First-principles data

Task: estimate the SCAN result for Mo$_{2}$IrO$_{6}$ in P-3m1, no. 164 (remark: not the ground state).
Answer: DOS near E$_{F}$ (about ±0.2 eV) 0.166 states/eV per atom, DOS spin polarization near E$_{F}$ -16.07 % and maximum spin magnetic moment on a single atom 1.773 μB